Computed values

We ran HSE06 on the (001) facet of Ba4PtP in C2/c (9.5 Å thin film) (remark: doubtful: it includes the strain energy of another functional's geometry) and found that its E_surf is 0.3 J/m². When the (100) facet of Ca2LaIr in Pnma (11.3 Å thin film) is calculated with SCAN+rVV10 (remark: doubtful: it includes the strain energy of another functional's geometry), the E_surf is 1.0 J/m². When the (110) surface of Ba3Au3Ag2 in Cmcm (8.8 Å film) is calculated with HSE06 (remark: doubtful: it includes the strain energy of another functional's geometry), the E_surf is 0.5 J/m². When the (100) facet of B11 TiAu (9.9 Å thin film) is calculated with r2SCAN, the E_surf is 2.0 J/m². When the (11-20) facet of Li2YO6I in R-3 (5.1 Å thin film) is calculated with r2SCAN, the E_surf is 1.3 J/m². We ran LDA on the (001) facet of TiPd2 in I4/mmm (12.9 Å thin film) (remark: doubtful: it includes the strain energy of another functional's geometry) and found that its E_surf is 2.1 J/m². We ran r2SCAN on the (110) surface of HfZrSi2 in P4/mmm (13.3 Å film) and found that its E_surf is 1.1 J/m². We ran r2SCAN on the (110) facet of IrInO4 in I4_1md (4.6 Å thin film) and found that its E_surf is 1.3 J/m². When the (110) facet of RuRh2NiAl4 in P4mm (6.3 Å thin film) is calculated with PBEsol, the E_surf is 2.2 J/m². When the (100) facet of V3Ru4Ni in I4/mmm (8.4 Å thin film) is calculated with r²SCAN+rVV10, the E_surf is 3.1 J/m². We ran r2SCAN on the (100) facet of CaScPt2Al in I-4m2 (12.5 Å thin film) and found that its E_surf is 1.2 J/m². When the (100) facet of Pu2Pt2In in P4/mbm (3.8 Å thin film) is calculated with PBEsol (remark: not the ground state), the E_surf is 1.4 J/m².